According to r2SCAN, Cu10Ge3 in P63/m has a width of the energy range where the principal components of Re ε differ in sign of 0.00 eV and an avg. Im ε_inter for λ from 800 to 2500 nm of 36.

According to r2SCAN, MgZnGa6 in P4/mmm has a width of the energy range where the principal components of Re ε differ in sign of 0.00 eV and an avg. Im ε_inter for λ from 800 to 2500 nm of 69.

According to r2SCAN, La3Au4Sn2 in C2/m has a width of the energy range where the principal components of Re ε differ in sign of 0.00 eV and an avg. Im ε_inter for λ from 800 to 2500 nm of 33.

According to r2SCAN, Y3Pd4Si4 in Immm has a width of the energy range where the principal components of Re ε differ in sign of 0.00 eV and an avg. Im ε_inter for λ from 800 to 2500 nm of 36.

According to r2SCAN, Ca2La2Rh in P4/mmm has a width of the energy range where the principal components of Re ε differ in sign of 0.00 eV and an avg. Im ε_inter for λ from 800 to 2500 nm of 31.

At the r2SCAN level, Zr2Zn2C in R-3m shows a width of the energy range where the principal components of Re ε differ in sign of 0.00 eV and an avg. Im ε_inter for λ from 800 to 2500 nm of 34.

At the r2SCAN level, Mg3Pd3In2 in Immm shows a width of the energy range where the principal components of Re ε differ in sign of 0.00 eV and an avg. Im ε_inter for λ from 800 to 2500 nm of 45.

At the r2SCAN level, Mg3Ru2IrSn3 in P-62m shows a width of the energy range where the principal components of Re ε differ in sign of 0.00 eV and an avg. Im ε_inter for λ from 800 to 2500 nm of 35.

According to r2SCAN, Sc4InN3 in P63/mmc has a width of the energy range where the principal components of Re ε differ in sign of 0.51 eV and an avg. Im ε_inter for λ from 800 to 2500 nm of 16.

At the r2SCAN level, Ta2Mo in Cmcm shows a width of the energy range where the principal components of Re ε differ in sign of 0.00 eV and an avg. Im ε_inter for λ from 800 to 2500 nm of 38.

At the r2SCAN level, Zr8Pd3Au in P4/mmm shows a width of the energy range where the principal components of Re ε differ in sign of 0.00 eV and an avg. Im ε_inter for λ from 800 to 2500 nm of 39.

At the r2SCAN level, Sc3Pd4Al2 in P-3m1 shows a width of the energy range where the principal components of Re ε differ in sign of 0.00 eV and an avg. Im ε_inter for λ from 800 to 2500 nm of 48.

At the r2SCAN level, Y2NiIr2 in Immm shows a width of the energy range where the principal components of Re ε differ in sign of 0.00 eV and an avg. Im ε_inter for λ from 800 to 2500 nm of 38.

According to r2SCAN, YAuGa3 in I-4m2 has a width of the energy range where the principal components of Re ε differ in sign of 0.11 eV and an avg. Im ε_inter for λ from 800 to 2500 nm of 38.

At the r2SCAN level, LaMgPd in P-62m shows a width of the energy range where the principal components of Re ε differ in sign of 0.00 eV and an avg. Im ε_inter for λ from 800 to 2500 nm of 40.

According to r2SCAN, Pd2CuGe in Cmcm has a width of the energy range where the principal components of Re ε differ in sign of 0.00 eV and an avg. Im ε_inter for λ from 800 to 2500 nm of 27.

According to r2SCAN, SrNi4As3 in P4/mmm has a width of the energy range where the principal components of Re ε differ in sign of 0.00 eV and an avg. Im ε_inter for λ from 800 to 2500 nm of 32.

At the r2SCAN level, LaCu2Au in Cmcm shows a width of the energy range where the principal components of Re ε differ in sign of 0.00 eV and an avg. Im ε_inter for λ from 800 to 2500 nm of 41.

At the r2SCAN level, Ca2RhAu3Ga4 in P-4m2 shows a width of the energy range where the principal components of Re ε differ in sign of 0.00 eV and an avg. Im ε_inter for λ from 800 to 2500 nm of 45.

At the r2SCAN level, MgHf in R-3m shows a width of the energy range where the principal components of Re ε differ in sign of 0.00 eV and an avg. Im ε_inter for λ from 800 to 2500 nm of 36.

At the r2SCAN level, YScAu4Ga2 in R-3m shows a width of the energy range where the principal components of Re ε differ in sign of 0.00 eV and an avg. Im ε_inter for λ from 800 to 2500 nm of 44.

At the r2SCAN level, Sc4Ir2PdGa in R-3m shows a width of the energy range where the principal components of Re ε differ in sign of 0.00 eV and an avg. Im ε_inter for λ from 800 to 2500 nm of 32.

At the r2SCAN level, La8GaAl2 in C2/m shows a width of the energy range where the principal components of Re ε differ in sign of 0.00 eV and an avg. Im ε_inter for λ from 800 to 2500 nm of 50.

At the r2SCAN level, primitive tetragonal ErRh4B4 shows a width of the energy range where the principal components of Re ε differ in sign of 0.00 eV and an avg. Im ε_inter for λ from 800 to 2500 nm of 32.

At the r2SCAN+rVV10 level, La3SeS3 in R-3 shows a width of the energy range where the principal components of Re ε differ in sign of 0.00 eV and an avg. Im ε_inter for λ from 800 to 2500 nm of 4.4.

According to r2SCAN, La2Pd6Ge in C2/m has a width of the energy range where the principal components of Re ε differ in sign of 0.00 eV and an avg. Im ε_inter for λ from 800 to 2500 nm of 26.

According to r2SCAN, Zr4RhCu in Cmmm has a width of the energy range where the principal components of Re ε differ in sign of 0.00 eV and an avg. Im ε_inter for λ from 800 to 2500 nm of 51.

According to r2SCAN, LaCu2Zn in R3m has a width of the energy range where the principal components of Re ε differ in sign of 0.00 eV and an avg. Im ε_inter for λ from 800 to 2500 nm of 37.

According to r2SCAN, Sr2Rh3AgSb4 in P-4m2 has a width of the energy range where the principal components of Re ε differ in sign of 0.00 eV and an avg. Im ε_inter for λ from 800 to 2500 nm of 29.

According to r2SCAN, Ca2Cu2Al3 in C2/m has a width of the energy range where the principal components of Re ε differ in sign of 0.00 eV and an avg. Im ε_inter for λ from 800 to 2500 nm of 27.

At the r2SCAN level, IrPd2In3 in Cmmm shows a width of the energy range where the principal components of Re ε differ in sign of 0.00 eV and an avg. Im ε_inter for λ from 800 to 2500 nm of 25.

According to r2SCAN, La3Cu2Ag2 in C2/m has a width of the energy range where the principal components of Re ε differ in sign of 0.00 eV and an avg. Im ε_inter for λ from 800 to 2500 nm of 47.